Within PBEsol, hexagonal CoW (#187) is found to have a cell parameter a of 2.693 angstrom, a length of lattice vector c of 4.163 angstrom, a density ρ of 15.42 g/cm³, an average nearest-neighbour interatomic distance of 2.598 angstrom and a shortest interatomic distance of 2.598 angstrom.

Within PBEsol, tetragonal pentamolybdenum trisilicide is found to have a cell parameter a of 9.612 angstrom and a length of lattice vector c of 4.870 angstrom. In the lab, Mo5Si3 (I4/mcm) shows a = 9.62 Å (tI32).

Within PBEsol, orthorhombic Sn₂CuAg₃ (#71) is found to have a cell parameter a of 4.094 angstrom, a cell parameter along the b axis of 4.180 angstrom, a length of lattice vector c of 13.20 angstrom, a density ρ of 9.179 g/cm³, an average nearest-neighbour interatomic distance of 2.747 angstrom and a shortest interatomic distance of 2.731 angstrom.

F_O in thenardite (sodium sulphate) (#70) (1 out of 16) was studied in r2SCAN, where its cell parameter a equals 6.005 angstrom, its cell parameter along the b axis equals 9.850 angstrom, its length of lattice vector c equals 12.19 angstrom, its average distance from the dopant site to its nearest neighbor equals 2.150 angstrom and its relative change in mean atomic volume equals 3.016 %.

Al_B in hexagonal hafnium diboride ((0001)-oriented, in-plane biaxial strain of +1.6%, 1 of 16 sites doped) was studied in PBEsol, where its cell parameter a equals 3.176 angstrom, its length of lattice vector c equals 3.486 angstrom, its average distance from the dopant site to its 3 nearest neighbors equals 1.982 angstrom and its relative change in mean atomic volume equals 1.869 %.

A free-standing 2D crystal of germanium selenide was studied in PBE, where its cell parameter a equals 3.971 angstrom, its cell parameter along the b axis equals 4.252 angstrom and its vertical distance between the top and bottom atoms equals 2.621 angstrom.

Within PBEsol, rhombohedral bismuth chromite (#155) is found to have a cell parameter a of 5.607 angstrom, a length of lattice vector c of 13.93 angstrom, a density ρ of 8.117 g/cm³, an average nearest-neighbour interatomic distance of 2.068 angstrom and an average distance d_avg from Cr to the 6 nearest atoms of 2.026 angstrom. Experimentally, BiCrO3 (perovskite, C2/c) has a density of 8.715 g/cm³ (from unit-cell volume).

Within PBE, tetragonal AgCo₃ (#139) is found to have a cell parameter a of 3.699 angstrom, a length of lattice vector c of 7.371 angstrom, a density ρ of 9.376 g/cm³, an average nearest-neighbour interatomic distance of 2.611 angstrom and a shortest interatomic distance of 2.611 angstrom.